DFT results

## Mg4IrCuIn2 (P-6m2)
MACE-MPA-0 (machine-learned potential) results
Voigt–Reuss–Hill shear modulus: 27.05 GPa
E_VRH: 71.43 GPa
C11: 111.1 GPa
C12: 75.82 GPa
C13: 25.42 GPa
C33: 125.2 GPa

## KBeP (P-6m2)
HSE results
computed minimum direct band gap: 2.087 eV